Calculated properties

compound  case  theory  remark  result
H diffusing outward at the W(100) surface  1.2 at./nm² of H, subsurface-to-surface migration between the most stable sites, starting depth up to 2.15 Å  rev-vdW-DF2  this method missed its lab check  overall classical barrier height (ZPE excluded) 0.00 eV; shift in activation energy due to zero-point vibrations -0.03 eV; attempt frequency at 300 °C 9.5e+12 s⁻¹
C diffusing outward at the Mo(100) surface  C areal density 1.3 nm⁻², from the energetically preferred site 2.15–4.3 Å below the surface to that in the top 2.15 Å  r2SCAN+rVV10 on rescaled rev-vdW-DF2 geometries  the same calculation in rev-vdW-DF2 missed its lab check  overall classical barrier height (ZPE excluded) 1.55 eV
hydroxylated monoclinic ZrO2(-111) surface bearing 4.5 bridging OH per nm²  reaction O-H* + Zr(NEt2)4 → O-Zr(NEt2)3* + HNEt2 (first ligand exchange), slab area 1.33 nm² per cell  r2SCAN+rVV10  this method missed its lab check on barriers; a barrierless path may exist; includes a rearrangement after desorption  overall energy barrier including desorption (largest rise from any state to a subsequent one) 0.19 eV
migration of the O atom deeper into ZrSi2 at its Si-terminated (021) surface  lattice axes ordered c < a < b, the least strongly bound of 4.9 O/nm² adsorbed atoms (3 per cell), the others staying on the surface, from its preferred surface site down to its preferred site in the top 2.58 Å  RPBE on rescaled rev-vdW-DF2 geometries  not checked against measurements  overall classical barrier height (ZPE excluded) 1.92 eV
fluorine out-diffusion at the Si-terminated C49-TiSi2(021) surface  axes a < c < b, 1.2 F atoms/nm², from its most stable site 2.37 to 4.73 Å deep to that up to 2.37 Å deep  r2SCAN+rVV10 on rescaled rev-vdW-DF2 geometries  not checked against measurements; the real surface would probably be partly covered by its own adatoms; metastable, as a structure with a displaced host atom lies lower; a lower route may have been missed  overall classical barrier height (ZPE excluded) 0.01 eV
hydroxylated α-Al2O3(0001), with 15.3 bridging OH per nm²  reaction O-H* + O-Hf(NEtMe)3* → (O)2Hf(NEtMe)2* + HNEtMe (later ligand exchange; following O-H* + Hf(NEtMe)4 → O-Hf(NEtMe)3* + HNEtMe; the grafted Hf is bonded to one O and two OH of the surface), 1.37 nm² cell  r2SCAN+rVV10  this method missed its lab check on barriers; the path ends above the lowest product, and the step's own rise may be far lower  overall energy barrier including desorption (largest rise from any state to a later one) 1.02 eV
α-cristobalite SiO2(101) with 4.9 NH2 per nm²  etch step (*O)3SiF + HF(g) + HF(g) → (*O)2SiF2 + *OH + HF(g) (HF breaking the Si-O back bond, with a second HF as the proton's relay), 1.63 nm² cell  RPBE//r2SCAN+rVV10  r2SCAN+rVV10 missed its lab check on barriers; a better way to the gas may need less; the surface is metastable, as it has a lower form  overall energy barrier (largest increase from any state to a subsequent one, including desorption) 1.58 eV
in-diffusion of O at N-terminated ε-TaN(10-11)  1.2 O/nm², most stable surface site → most stable subsurface site within the top 2.15 Å  RPBE on rescaled rev-vdW-DF2 geometries  not checked against measurements  overall classical barrier height (ZPE excluded) 2.77 eV